First-principles data

Task: estimate the harmonic transition-state theory on optB88-vdW//rev-vdW-DF2 result for the reaction Al(C2H5)(CH3O)* → Al(C2H5)* + CH3O* on Al-terminated Al3Ta(110) (remark: the same calculation in rev-vdW-DF2 missed its lab check on barriers; the saddle has no imaginary mode on a rigid slab).
Answer: log10 of the forward rate constant in s⁻¹ (200 °C) 6.0, log10 of the forward rate constant in s⁻¹ (300 °C) 7.1, log10 of the forward rate constant in s⁻¹ (400 °C) 7.9 and log10 of the backward rate constant in s⁻¹ (300 °C, per site at unit coverages) 12.5

Task: estimate the LAK on r²SCAN geometries result for the metal with the most spin at interstitial H (charge 0; with a neutral H atom or a hole on O) in a-Ga-Zn-O (cation ratio Ga:Zn = 1:5) (remark: a learned potential made the glass; the isotropic part lacks core polarization; such forms are almost never the stable ones; some sites aren't minima in HSE06; some sites ionize in HSE06).
Answer: isotropic ⁶⁷Zn hyperfine coupling (mean over 9 sites where that is Zn) -34.0 MHz, isotropic ⁶⁷Zn hyperfine coupling (lowest of 9 sites where that is Zn) -64.0 MHz, isotropic ⁶⁷Zn hyperfine coupling (highest of 9 sites where that is Zn) 12.0 MHz, scatter (1σ) of the isotropic ⁶⁷Zn hyperfine coupling (over 9 sites where that is Zn) 27 MHz, isotropic ⁶⁷Zn hyperfine coupling (mean over the 3 sites where it's bonded to 3 O and 1 H) -16.0 MHz and isotropic ⁶⁷Zn hyperfine coupling (mean over the 6 sites where it's bonded to 4 O and 1 H) -43.0 MHz

Q: What does r²SCAN ΔSCF on HSE06 geometries give for a Si atom (bonded to 1 F at 1.64 Å and 3 Si at 2.32 to 2.37 Å; bonded to the added F; 1.0 Å into the Si from the interface) at a Si dangling bond (backed by three Si, a centre of the Pb family) with added F (charge 0; 0.9 Å into the Si from the interface) in a stack of Si4O5N2 on Si(001) (remark: atoms' shifts narrowly missed their lab check; one small model of the interface; the frozen core made Si's shifts 12% too large in test molecules)?
A: The core-level Si 2p binding-energy shift (relative to the mean line inside the Si without the defect) is 1.03 eV.

Q: What does PBEsol + Landauer transport give for the Σ5 (210)[001] symmetric tilt grain boundary in bcc Ta (remark: the same calculation in r2SCAN missed its lab check; may include another fault beside the boundary; may depend on the cell's size)?
A: The specific resistance is 1.15 fΩ m², the mean electron reflection probability is 67.2 % and the Landauer conductance per area is 0.5864 ×10¹⁵ S/m².

Task: estimate the RPBE//rev-vdW-DF2 result for C2H4 adsorbed on Si-terminated C49-TiSi2(021) (axes a < c < b) (remark: the same calculation in rev-vdW-DF2 missed its lab check).
Answer: adsorption energy (negative if bound) -0.52 eV and formation energy (against CH4(g) and H2(g)) 1.91 eV

Q: What does HSE06 hybrid DFT give for the (321) twin boundary in rutile TiO2 (remark: from thin grains and few k-points, so it can be tenths of an eV off; may depend on the cell's size; a lower structure may exist; the boundary is a wide layer)?
A: The theoretical band gap is 3.68 eV, the highest occupied level relative to the bulk valence band maximum is -0.20 eV and the lowest empty level relative to the bulk conduction band minimum is 0.07 eV.

Q: What does DD-PBE0 give for Cl on O's site in amorphous Ga-Zn oxide (Ga:Zn = 1:1) (at an O site originally bonded to Ga at 1.79 Å, Zn at 1.90 Å, Zn at 1.95 Å) (remark: a learned potential made the glass; not checked against measurements; one site in one model; the ion has left its site, so it's more like an interstitial near a neutral vacancy)?
A: The transition level below conduction band (+1/-1) is 0.81 eV.

Task: estimate the r²SCAN on HSE06 geometries result for Fe on Ga's site next to a vacancy of N in wurtzite GaN (P63mc) (charge 0, spin 2, about Cs symmetry, nucleus: Ga with 4 N at 1.91 to 1.96 Å, 3.21 Å from the atom with the most spin, mean of 2 alike) (remark: the isotropic part lacks core polarization; in a test radical the isotropic part was over 25% off the all-electron value).
Answer: isotropic ⁶⁹Ga hyperfine coupling a 5.27 MHz and axial ⁶⁹Ga hyperfine coupling b (A∥ = a + 2b) 0.79 MHz

Task: estimate the r²SCAN ΔSCF result for an O atom (of a hydroxyl; neighbours Ga at 1.91 Å (which has 5 O), Ga at 2.03 Å (5 O), In at 2.63 Å (7 O); H at 0.985 Å; 0.99 Å from the defect) at interstitial H (charge -1; as a hydroxyl; nearest metals Ga at 2.5 Å, Ga at 2.5 Å, Ga at 2.5 Å, In at 2.5 Å and Ga at 3.1 Å) in a-In-Ga-O (cation ratio In:Ga = 1:1) (remark: a learned potential made the glass; metals trap two of the electrons, and in HSE06 such forms are almost never as stable as charge +1; includes a lasting rearrangement of the glass; without the cell's charged background, about 0.2 eV higher per unit of positive charge).
Answer: core-level O 1s binding-energy shift (relative to its element's mean in the defect-free film) 1.07 eV

Task: estimate the HSE06 + transition-state theory with r²SCAN prefactors result for interstitial H in non-crystalline In-Ga oxide of metal ratio In:Ga = 2:1 (average over sites) (remark: a learned potential made the glass; not checked against measurements; only 10 of 32 sites gave a value; in r2SCAN it would probably ionise first at some sites; a larger cell would probably lower r2SCAN's barrier at most sites).
Answer: log10 of the lowest-barrier hop's rate per second (charge -1, from H on metal to a hydroxyl, at 100 °C) -2.4, log10 of the lowest-barrier hop's rate per second (charge -1, from H on metal to a hydroxyl, at 250 °C) 2.1 and log10 of the lowest-barrier hop's rate per second (charge -1, from H on metal to a hydroxyl, at 400 °C) 4.7

Task: estimate the rev-vdW-DF2 result for the reaction of adsorbed Al(CH3CH(CH2)CH3)2 with adsorbed Ti(CH3)Cl3 to form adsorbed Al(CH3CH(CH2)CH3)2Cl and Ti(CH3)Cl2 on the Al-terminated (110) surface of γ-TiAl (remark: this method missed its lab check; only an estimate, as no saddle converged).
Answer: activation barrier from the separately adsorbed reactants 0.49 eV

Q: What does r²SCAN+rVV10 give for single gallium adatom on suspended monolayer WSe2 (1H polytype) without defects (initial adsorption site, periodic layer of 81 atoms per supercell) (remark: the spin state depends on the k-mesh)?
A: The highest filled level relative to the vacuum (on the atom's side) is -3.50 eV and the lowest empty level relative to the vacuum (on the atom's side) is -3.41 eV.